Calculated properties

| Formula | Symmetry | Case | Functional | Remark | Isotropic hyperfine coupling constant of ¹⁷⁷Hf [MHz] | ¹⁷⁷Hf anisotropic hyperfine parameter b (A∥ = a + 2b) [MHz] |
|---|---|---|---|---|---|---|
| monoclinic HfO2 | No. 14 | Ca-N pair (CaHf–NO), charge +2, spin 1/2, on the O site with 3 Hf at a mean 2.08 Å, about C1 symmetry, nucleus: Hf with 6 O at 2.01 to 2.24 Å, 3.14 Å from the atom with the most spin | r²SCAN on HSE06 geometries | the isotropic part lacks core polarization | 21.1 | 2.48 |